Calculated properties

Crystal, Symmetry, Method, Reflectance (450 nm) [%], Reflectance (550 nm) [%], Reflectance (633 nm) [%], Reflectance (650 nm) [%]
CrMnNb₂, P4/mmm, DFT (r2SCAN), 61, 61, 59, 59
TmRhB4, Pbam, DFT (r2SCAN), 43, 41, 42, 42
FeInNb₂, P4/mmm, DFT (r2SCAN), 54, 55, 57, 58
InLa₅Te₄, I4/m, r²SCAN+rVV10, 21, 32, 37, 38
LaPdSi₂, Cmcm, DFT (r2SCAN), 45, 49, 53, 53
La10Al5Br4, I4/mcm, r²SCAN+rVV10, 50, 52, 52, 52
Al₄AuCu, P4/mmm, DFT (r2SCAN), 53, 32, 37, 46
AlBaGe₃, Fmm2, DFT (r2SCAN), 58, 53, 52, 51
InMgRh, P4₂/mmc, DFT (r2SCAN), 36, 45, 56, 58
Hf₆Sb₂Ti, P6̄2m, DFT (r2SCAN), 48, 56, 56, 55
CaRhIrSn2, P4/nmm, DFT (r2SCAN), 48, 55, 63, 64
CGe₂NZr₄, P3̄m1, DFT (r2SCAN), 52, 49, 49, 50
LaPd₂PtSi, P4mm, DFT (r2SCAN), 46, 45, 53, 55
AgMgZn, Immm, DFT (r2SCAN), 74, 70, 69, 71
CaGa₃Ge, Cm, DFT (r2SCAN), 60, 62, 60, 60
RhZn, C2/m, DFT (r2SCAN), 61, 65, 64, 63